Zr₃TiCo₄Ni₄Zn₄ (I4̄2m, #121) / r2SCAN (remark: doubtful: the cell and its end members may not have kept one structure) / mixing enthalpy with respect to I4̄m2 TiCoNiZn and I4̄m2 ZrCoNiZn: 0.856 meV/atom